DFT results

Tl2Sn2S3 in C2/c | r2SCAN+rVV10 | density 6.44 g/cm³ | energy above competing phases -9 meV/atom | cohesive energy 3.47 eV/atom; vs lab value: Tl2Sn2S3 (monoclinic): density 6.54 g/cm³
La₂Fe₂Co₁₂Zn₃ in #160 | r2SCAN with spin-orbit coupling in second variation | anisotropy constant K in r2SCAN -0.12 MJ/m³ | anisotropy energy per magnetic atom in r2SCAN -0.014 meV | orbital moment of the most magnetic atom in r2SCAN 0.055 μB
Bi₂O₂(SeO₃) in #36 | r²SCAN | density 7.83 g/cm³ | cohesive energy 3.81 eV/atom
Sm₂WSiO₈ in #119 | a learned potential, Reuss's bound at 300 K, on a structure that the potential relaxed and DFT didn't | Reuss bulk modulus at 300 K by a learned potential 135.9 GPa
CrVF4 in C2/m | r2SCAN+U | volume 12.7 Å³ per atom
Li₄SnS₄ in #17 | r²SCAN | formation energy -1.12 eV per atom
Li₂Mn₃Te₂O₁₂ in #148 | r²SCAN | volume 10.6 Å³ per atom
PaIrSn in #216 | r2SCAN with spin-orbit coupling | spin splitting at the valence edge in r2SCAN 375 meV | spin splitting at the conduction edge in r2SCAN 0.000 meV | Rashba coefficient of the conduction edge in r2SCAN 0.00 eV Å | valley splitting of the valence edge in r2SCAN 375 meV